DFT results

With Boltzmann equation in r²SCAN+U, we obtain for CrSbO4 (I41md) (remark: without scattering by spins) a lattice thermal conductivity anisotropy κ_max/κ_min at 300 K (r2SCAN+U) of 1.26, a lattice thermal conductivity κl along the lowest-conductivity direction, calculated with r²SCAN+U at 300 K of 36.57 W/(m·K) and an orientation-averaged phonon thermal conductivity at T = 300 K from r²SCAN+U Boltzmann transport calculations of 39.79 W/(m·K).
Calculations on Ni9O10 (No. 2) with Boltzmann equation in r²SCAN+U (remark: without scattering by spins) yield a lattice thermal conductivity anisotropy κ_max/κ_min at 300 K (r2SCAN+U) of 1.28, a lattice thermal conductivity κl along the lowest-conductivity direction, calculated with r²SCAN+U at 300 K of 10.48 W/(m·K) and an orientation-averaged phonon thermal conductivity at T = 300 K from r²SCAN+U Boltzmann transport calculations of 12.21 W/(m·K).
With Boltzmann equation in r²SCAN+U, we obtain for double perovskite WNiCa2O6 (remark: without scattering by spins) a lattice thermal conductivity anisotropy κ_max/κ_min at 300 K (r2SCAN+U) of 1.2, a lattice thermal conductivity κl along the lowest-conductivity direction, calculated with r²SCAN+U at 300 K of 4.67 W/(m·K) and an orientation-averaged phonon thermal conductivity at T = 300 K from r²SCAN+U Boltzmann transport calculations of 5.10 W/(m·K).
Calculations on PtCoAsO6 (No. 163) with Boltzmann equation in r²SCAN+U (remark: without scattering by electrons or spins; metallic, and in good metals electrons carry most of the heat; the lattice part leaves out scattering by electrons, so may be too high) yield a lattice thermal conductivity anisotropy κ_max/κ_min at 300 K (r2SCAN+U) of 1.97, a lattice thermal conductivity κl along the lowest-conductivity direction, calculated with r²SCAN+U at 300 K of 8.48 W/(m·K) and an orientation-averaged phonon thermal conductivity at T = 300 K from r²SCAN+U Boltzmann transport calculations of 13.96 W/(m·K).
With Boltzmann equation in r²SCAN+U, we obtain for Sr16Cu8O23 (P-1) (remark: without scattering by spins) a lattice thermal conductivity anisotropy κ_max/κ_min at 300 K (r2SCAN+U) of 1.21, a lattice thermal conductivity κl along the lowest-conductivity direction, calculated with r²SCAN+U at 300 K of 4.64 W/(m·K) and an orientation-averaged phonon thermal conductivity at T = 300 K from r²SCAN+U Boltzmann transport calculations of 5.22 W/(m·K).
With Boltzmann equation in r²SCAN+U, we obtain for Ba2GdCu3O6 (P4/mmm) (remark: without scattering by spins) a lattice thermal conductivity anisotropy κ_max/κ_min at 300 K (r2SCAN+U) of 2.51, a lattice thermal conductivity κl along the lowest-conductivity direction, calculated with r²SCAN+U at 300 K of 2.04 W/(m·K) and an orientation-averaged phonon thermal conductivity at T = 300 K from r²SCAN+U Boltzmann transport calculations of 4.10 W/(m·K).
Calculations on Cu2FeO4 (Imma) with Boltzmann equation in r²SCAN+U (remark: without scattering by spins) yield a lattice thermal conductivity anisotropy κ_max/κ_min at 300 K (r2SCAN+U) of 1.18, a lattice thermal conductivity κl along the lowest-conductivity direction, calculated with r²SCAN+U at 300 K of 5.27 W/(m·K) and an orientation-averaged phonon thermal conductivity at T = 300 K from r²SCAN+U Boltzmann transport calculations of 5.63 W/(m·K).
With Boltzmann equation in r²SCAN+U, we obtain for MoLaO3 (No. 62) (remark: without scattering by spins) a lattice thermal conductivity anisotropy κ_max/κ_min at 300 K (r2SCAN+U) of 1.07, a lattice thermal conductivity κl along the lowest-conductivity direction, calculated with r²SCAN+U at 300 K of 4.98 W/(m·K) and an orientation-averaged phonon thermal conductivity at T = 300 K from r²SCAN+U Boltzmann transport calculations of 5.21 W/(m·K).
With Boltzmann equation in r²SCAN+U, we obtain for CrP2O7 (No. 4) (remark: without scattering by spins) a lattice thermal conductivity anisotropy κ_max/κ_min at 300 K (r2SCAN+U) of 1.96, a lattice thermal conductivity κl along the lowest-conductivity direction, calculated with r²SCAN+U at 300 K of 3.06 W/(m·K) and an orientation-averaged phonon thermal conductivity at T = 300 K from r²SCAN+U Boltzmann transport calculations of 4.09 W/(m·K).
Calculations on K2Cu9CdV6O26 (Pm) with Boltzmann equation in r²SCAN+U (remark: without scattering by spins) yield a lattice thermal conductivity anisotropy κ_max/κ_min at 300 K (r2SCAN+U) of 2.31, a lattice thermal conductivity κl along the lowest-conductivity direction, calculated with r²SCAN+U at 300 K of 0.60 W/(m·K) and an orientation-averaged phonon thermal conductivity at T = 300 K from r²SCAN+U Boltzmann transport calculations of 1.03 W/(m·K).
Calculations on Ba2CaCoV2F14 (C2/c) with Boltzmann equation in r²SCAN+U (remark: without scattering by spins) yield a lattice thermal conductivity anisotropy κ_max/κ_min at 300 K (r2SCAN+U) of 1.35, a lattice thermal conductivity κl along the lowest-conductivity direction, calculated with r²SCAN+U at 300 K of 1.07 W/(m·K) and an orientation-averaged phonon thermal conductivity at T = 300 K from r²SCAN+U Boltzmann transport calculations of 1.26 W/(m·K).
Calculations on NiAgF5 (No. 15) with Boltzmann equation in r²SCAN+U (remark: without scattering by spins) yield a lattice thermal conductivity anisotropy κ_max/κ_min at 300 K (r2SCAN+U) of 1.95, a lattice thermal conductivity κl along the lowest-conductivity direction, calculated with r²SCAN+U at 300 K of 1.36 W/(m·K) and an orientation-averaged phonon thermal conductivity at T = 300 K from r²SCAN+U Boltzmann transport calculations of 2.21 W/(m·K).
Calculations on 2H-FeAgO2 with Boltzmann equation in r²SCAN+U (remark: without scattering by spins) yield a lattice thermal conductivity anisotropy κ_max/κ_min at 300 K (r2SCAN+U) of 1.52, a lattice thermal conductivity κl along the lowest-conductivity direction, calculated with r²SCAN+U at 300 K of 17.87 W/(m·K) and an orientation-averaged phonon thermal conductivity at T = 300 K from r²SCAN+U Boltzmann transport calculations of 20.99 W/(m·K).
With Boltzmann equation in r²SCAN+U, we obtain for Nb6Mn3O11 (No. 164) (remark: without scattering by spins) a lattice thermal conductivity anisotropy κ_max/κ_min at 300 K (r2SCAN+U) of 1.19, a lattice thermal conductivity κl along the lowest-conductivity direction, calculated with r²SCAN+U at 300 K of 11.02 W/(m·K) and an orientation-averaged phonon thermal conductivity at T = 300 K from r²SCAN+U Boltzmann transport calculations of 12.40 W/(m·K).
With Boltzmann equation in r²SCAN+U, we obtain for V2Zn2CuO8 (No. 2) (remark: without scattering by spins) a lattice thermal conductivity anisotropy κ_max/κ_min at 300 K (r2SCAN+U) of 1.94, a lattice thermal conductivity κl along the lowest-conductivity direction, calculated with r²SCAN+U at 300 K of 3.88 W/(m·K) and an orientation-averaged phonon thermal conductivity at T = 300 K from r²SCAN+U Boltzmann transport calculations of 5.78 W/(m·K).
With Boltzmann equation in r²SCAN+U, we obtain for Cu2NiO3 (Pmmn) (remark: without scattering by spins) a lattice thermal conductivity anisotropy κ_max/κ_min at 300 K (r2SCAN+U) of 1.63, a lattice thermal conductivity κl along the lowest-conductivity direction, calculated with r²SCAN+U at 300 K of 15.59 W/(m·K) and an orientation-averaged phonon thermal conductivity at T = 300 K from r²SCAN+U Boltzmann transport calculations of 20.36 W/(m·K).